DFT results

compound	symmetry	case	functional	remark	result
LaPdCuZn	R3m	-0.5% biaxial strain in the (0001) plane	PET-OMat-S (machine-learned potential)	-	elastic strain energy 0.401 meV atom⁻¹; mean in-plane stress σ∥ (positive = tensile) -0.655 GPa
Ca1 Ge2 O7 Ti1	C2	+1% biaxial strain in the (001) plane	r²SCAN	-	elastic strain energy 1.297 meV atom⁻¹; mean in-plane stress σ∥ (positive = tensile) 1.891 GPa
PtCoCu6	P4/mmm	+2.4% biaxial strain in the (001) plane, other dimensions held	PET-OMat-S (machine-learned potential)	-	elastic strain energy 13.48 meV atom⁻¹; mean in-plane stress σ∥ (positive = tensile) 6.925 GPa
Cd2 Hg2 S1 Te3	P3m1	-0.5% biaxial strain in the (0001) plane	r²SCAN+D4+SOC	-	elastic strain energy 0.377 meV atom⁻¹; mean in-plane stress σ∥ (positive = tensile) -0.377 GPa
Al2 Cu4 Ni1 Ti1	Pmmm	+2% biaxial strain in the (010) plane, other dimensions held	SevenNet-0 (machine-learned potential)	doubtful: it relaxed to a cell whose proportions differ from the given one's by over 8%	elastic strain energy 8.584 meV atom⁻¹; mean in-plane stress σ∥ (positive = tensile) 5.182 GPa
Al5 As1 N3 P1	Imm2	+0.5% biaxial strain in the (010) plane	PET-OMat-S (machine-learned potential)	-	elastic strain energy 0.481 meV atom⁻¹; mean in-plane stress σ∥ (positive = tensile) 1.016 GPa
ScInS2	P63/mmc	+0.5% biaxial strain in the (10-10) plane	PBEsol	-	elastic strain energy 0.281 meV atom⁻¹; mean in-plane stress σ∥ (positive = tensile) 0.590 GPa
Cd2 S1 Se3 Te2 Zn4	Cm	-3% biaxial strain in the (001) plane	PBEsol	doubtful: two programs disagree under PBEsol	elastic strain energy 16.35 meV atom⁻¹
Pb3 S2 Sn3 Te4	Pm	+1% uniaxial strain along [100]	N12	-	elastic strain energy 0.308 meV atom⁻¹; uniaxial stress σ (positive in tension) 0.333 GPa
Pb5SnSe6	P-3m1	+3% biaxial strain in the (11-20) plane, other dimensions held	GFN1-xTB (tight binding)	-	elastic strain energy 30.72 meV atom⁻¹; mean in-plane stress σ∥ (positive = tensile) 6.080 GPa
CoPt2	I4/mmm	+2% biaxial strain in the (001) plane, other dimensions held	MEAM (force field)	-	elastic strain energy 18.52 meV atom⁻¹; mean in-plane stress σ∥ (positive = tensile) 9.983 GPa
Se3 Sn4 Te1	Cmmm	+2.4% biaxial strain in the (010) plane, other dimensions held	mBEEF	-	elastic strain energy 12.17 meV atom⁻¹; mean in-plane stress σ∥ (positive = tensile) 2.935 GPa
Ge1 O6 Si2	C222	+1.6% biaxial strain in the (001) plane	PET-OMAD-S (machine-learned potential)	-	elastic strain energy 2.650 meV atom⁻¹; mean in-plane stress σ∥ (positive = tensile) 1.804 GPa
Sr3CaSe4	Pm-3m	+3.38% shear strain between [110] and [001]	CHGNet 0.3.0 (machine-learned potential)	-	elastic strain energy 0.961 meV atom⁻¹; shear stress 0.302 GPa
nickel titanium oxide	R32	-1.5% biaxial strain in the (0001) plane	rigid-ion Morse (force field)	not the ground state	elastic strain energy 5.971 meV atom⁻¹; mean in-plane stress σ∥ (positive = tensile) -6.369 GPa
Ga3 La2 Ni4 Zn1	P-4m2	-2.4% uniaxial strain along [110]	r²SCAN	doubtful	elastic strain energy -0.288 meV atom⁻¹
Si6 Ta1 V2	C222	+1.5% biaxial strain in the (001) plane	PET-MAD-S 1.6 (machine-learned potential)	-	elastic strain energy 6.887 meV atom⁻¹; mean in-plane stress σ∥ (positive = tensile) 5.354 GPa
Hg3SSe2	P3m1	+2% uniaxial strain along [0001], other dimensions held	r²SCAN	-	elastic strain energy 2.873 meV atom⁻¹; uniaxial stress σ (positive in tension) 1.641 GPa
Mo8 V1	I4/mmm	+2.4% biaxial strain in the (001) plane	PET-OMat-S (machine-learned potential)	-	elastic strain energy 25.06 meV atom⁻¹; mean in-plane stress σ∥ (positive = tensile) 10.41 GPa
Hf1 Mo2 Si4 Zr3	Amm2	-2% biaxial strain in the (001) plane	HSE12	-	elastic strain energy 16.08 meV atom⁻¹; mean in-plane stress σ∥ (positive = tensile) -7.881 GPa
Co1 Mo2	I4/mcm	-2.25% uniaxial strain along [110]	EAM (force field)	-	elastic strain energy 8.417 meV atom⁻¹; uniaxial stress σ (positive in tension) -8.350 GPa
Si3C2Sn	P3m1	+1.5% biaxial strain in the (0001) plane	MACE-MPA-0 (machine-learned potential)	-	elastic strain energy 4.001 meV atom⁻¹; mean in-plane stress σ∥ (positive = tensile) 2.763 GPa
Al5 Cu3 Ni1 Rh1	P4mm	-2% biaxial strain in the (100) plane	SevenNet-0 (machine-learned potential)	-	elastic strain energy 2.699 meV atom⁻¹; mean in-plane stress σ∥ (positive = tensile) -1.698 GPa
moncheite (platinum ditelluride)	-	+2% biaxial strain in the (0001) plane, other dimensions held	PET-OMat-S (machine-learned potential)	-	elastic strain energy 11.67 meV atom⁻¹; mean in-plane stress σ∥ (positive = tensile) 3.445 GPa
C6H6N2O2Te	P-1	-2% biaxial strain in the (001) plane	rVV10	-	elastic strain energy 0.496 meV atom⁻¹; mean in-plane stress σ∥ (positive = tensile) -0.337 GPa
tetragonal rutile vanadium(IV) oxide	-	+3% uniaxial strain along [110]	MACE-MPA-0 (machine-learned potential)	-	elastic strain energy 6.802 meV atom⁻¹; uniaxial stress σ (positive in tension) 5.720 GPa
Ga3 In1 P4	P3m1	-3% biaxial strain in the (10-10) plane, other dimensions held	GFN1-xTB (tight binding)	-	elastic strain energy 24.71 meV atom⁻¹; mean in-plane stress σ∥ (positive = tensile) -6.118 GPa
Te4 Ti3	R-3	-2% biaxial strain in the (0001) plane	PBEsol	-	elastic strain energy 1.681 meV atom⁻¹; mean in-plane stress σ∥ (positive = tensile) -0.529 GPa
MoRu6	C2/m	-0.8% biaxial strain in the (001) plane	SevenNet-l3i5 (machine-learned potential)	-	elastic strain energy 2.062 meV atom⁻¹; mean in-plane stress σ∥ (positive = tensile) -2.932 GPa
Hf1 Sn2	Cmcm	+1.5% shear strain between [001] and [010]	MACE-MPA-0 (machine-learned potential)	-	elastic strain energy 0.892 meV atom⁻¹; shear stress 0.842 GPa
Ag3AsO4	R3c	-0.5% uniaxial strain along [11-20]	PBEsol	-	elastic strain energy 0.048 meV atom⁻¹; uniaxial stress σ (positive in tension) -0.141 GPa
Ag1 Ga3 Pd1 Rh1 Y3	P-6	-0.75% uniaxial strain along [11-20]	CHGNet 0.3.0 (machine-learned potential)	-	elastic strain energy 0.073 meV atom⁻¹; uniaxial stress σ (positive in tension) -0.120 GPa